Compound, Symmetry, Theory, Remark, ΔE_mix vs. Pm Al4PAsBiSb and Pm Al4NAsBiSb [meV atom⁻¹]
Al8PNAs2Bi2Sb2, Pm, PET-OMAD-S (machine-learned potential), doubtful: the cell and its end members may not have kept one structure, 58.82